Calculated properties

## Al(CH3CH(CH2)CH3)2(N(CH3)2) adsorbed on Al/Sc-terminated Al3Sc(111)
detailed balance with unit sticking on r²SCAN+rVV10//rev-vdW-DF2 results
remark: the same calculation in rev-vdW-DF2 missed its lab check on binding energies
log10 k_des (s⁻¹) at 200 °C: -1.7
log10 k_des (s⁻¹) at 300 °C: 2.1
log10 k_des (s⁻¹) at 400 °C: 4.7

## Al(N(CH3)2)2I adsorbed on the Al-terminated γ-TiAl(110) surface
detailed balance with unit sticking on rev-vdW-DF2 results
remark: this method missed its lab check on binding energies
log10 k_des (s⁻¹) at 200 °C: -10.1
log10 k_des (s⁻¹) at 300 °C: -4.8
log10 k_des (s⁻¹) at 400 °C: -1.2

## BI3* on Mo(321)
detailed balance with unit sticking on optB88-vdW//rev-vdW-DF2 results
remark: the same calculation in rev-vdW-DF2 missed its lab check on binding energies; an adsorbate has partly split; some starts fell apart, so it may be short-lived
log10 k_des (s⁻¹) at 200 °C: -7.9
log10 k_des (s⁻¹) at 300 °C: -3.8
log10 k_des (s⁻¹) at 400 °C: -1.0

## CH2CH2CH2CHCH ring adsorbed on Ru(10-11)
detailed balance with unit sticking on optB88-vdW//rev-vdW-DF2 results
remark: the same calculation in rev-vdW-DF2 missed its lab check on binding energies
log10 k_des (s⁻¹) at 200 °C: -0.2
log10 k_des (s⁻¹) at 300 °C: 2.9
log10 k_des (s⁻¹) at 400 °C: 5.1

## CH2CCHCCH(ads) on IrAl(110) with Al/Ir termination
detailed balance with unit sticking on optB88-vdW//rev-vdW-DF2 results
remark: the same calculation in rev-vdW-DF2 missed its lab check on binding energies
log10 k_des (s⁻¹) at 200 °C: -14.9
log10 k_des (s⁻¹) at 300 °C: -8.8
log10 k_des (s⁻¹) at 400 °C: -4.5

## TiI4 adsorbed on Al-terminated Al3Ti(110)
detailed balance with unit sticking on r²SCAN+rVV10//rev-vdW-DF2 results
remark: the same calculation in rev-vdW-DF2 missed its lab check on binding energies; may include the slab's own magnetism
log10 k_des (s⁻¹) at 200 °C: -10.1
log10 k_des (s⁻¹) at 300 °C: -5.4
log10 k_des (s⁻¹) at 400 °C: -2.0

## adsorbed CH3NH2 on Al-terminated RuAl(100)
detailed balance with unit sticking on r²SCAN+rVV10//rev-vdW-DF2 results
remark: the same calculation in rev-vdW-DF2 missed its lab check on binding energies; the program warned about an electronic state
log10 k_des (s⁻¹) at 200 °C: 4.7
log10 k_des (s⁻¹) at 300 °C: 6.7
log10 k_des (s⁻¹) at 400 °C: 8.1

## WI4* on W(110)
detailed balance with unit sticking on r²SCAN+rVV10//rev-vdW-DF2 results
remark: the same calculation in rev-vdW-DF2 missed its lab check on binding energies; some starts fell apart, so it may be short-lived
log10 k_des (s⁻¹) at 200 °C: -62.7
log10 k_des (s⁻¹) at 300 °C: -48.6
log10 k_des (s⁻¹) at 400 °C: -38.7